First-principles data

When the F-Cl pair (F_{O}–Cl_{O}) in monoclinic zirconium(IV) oxide in P21/c (charge +1, spin 1/2, on the O site with 3 Zr at a mean 2.09 Å and the O site with 3 Zr at a mean 2.09 Å, about C1 symmetry, nucleus: Zr with 5 O at 2.11 to 2.21 Å, 1 F at 2.30 Å and 1 Cl at 2.45 Å, with the most spin) is calculated with HSE06 (remark: hardly checked against measurements for such a metal; much of the isotropic part may be the PAW potential's error; the isotropic part is numerically unsure by about 3 MHz; the orbital term is left out, and may be large; the isotropic part lacks core polarization), the principal ⁹¹Zr hyperfine value (smallest in size) is 67.6 MHz, the principal ⁹¹Zr hyperfine value (middle in size) is 86.6 MHz and the principal ⁹¹Zr hyperfine value (largest in size) is 118 MHz.
We ran HSE06 on the H-La pair (H_{i}–La_{Hf}) in ordered Hf0.5Zr0.5O2 in Pc (polar orthorhombic phase, Hf and Zr in alternate (001) planes, charge -1, spin 1/2, about C1 symmetry, nucleus: Zr with 7 O at 2.07 to 2.30 Å, with the most spin) (remark: hardly checked against measurements for such a metal; this charge is never the stable one; much of the isotropic part may be the PAW potential's error; the isotropic part is numerically unsure by about 3 MHz; the orbital term is left out, and may be large; the isotropic part lacks core polarization) and found that its principal ⁹¹Zr hyperfine value (smallest in size) is -14.3 MHz, its principal ⁹¹Zr hyperfine value (middle in size) is 32.8 MHz and its principal ⁹¹Zr hyperfine value (largest in size) is 36.4 MHz.
When S on O's site next to Zr on Si's site in α-quartz SiO2 in P3221 (charge -1, spin 1/2, about C1 symmetry, nucleus: Zr with 3 O at 1.97 to 2.00 Å and 1 S at 2.47 Å, part of the defect and with the most spin) is calculated with HSE06 (remark: hardly checked against measurements for such a metal; much of the isotropic part may be the PAW potential's error; the isotropic part is numerically unsure by about 3 MHz; the orbital term is left out, and may be large; the isotropic part lacks core polarization), the principal ⁹¹Zr hyperfine value (smallest in size) is -164 MHz, the principal ⁹¹Zr hyperfine value (middle in size) is -184 MHz and the principal ⁹¹Zr hyperfine value (largest in size) is -209 MHz.
We ran HSE06 on the Y-N pair (Y_{Zr}–N_{O}) in zircon-type ZrSiO4 (charge 0, spin 1, about Cs symmetry, nucleus: Zr with 7 O at 2.06 to 2.30 Å and 1 N at 2.26 Å, 2.26 Å from the atom with the most spin) (remark: the isotropic part is numerically unsure by about 3 MHz; the isotropic part lacks core polarization) and found that its principal ⁹¹Zr hyperfine value (smallest in size) is 9.12 MHz, its principal ⁹¹Zr hyperfine value (middle in size) is 9.84 MHz and its principal ⁹¹Zr hyperfine value (largest in size) is 11.0 MHz.
We ran HSE06 on the Zr-Si pair (Zr_{Hf}–Si_{Hf}) in baddeleyite-type hafnium(IV) oxide (charge +1, spin 1/2, about C1 symmetry, nucleus: Zr with 7 O at 2.01 to 2.52 Å, part of the defect, 4.1 Å from the atom with the most spin) (remark: the isotropic part is numerically unsure by about 3 MHz; the isotropic part lacks core polarization) and found that its principal ⁹¹Zr hyperfine value (smallest in size) is 0.81 MHz, its principal ⁹¹Zr hyperfine value (middle in size) is 0.88 MHz and its principal ⁹¹Zr hyperfine value (largest in size) is -1.05 MHz.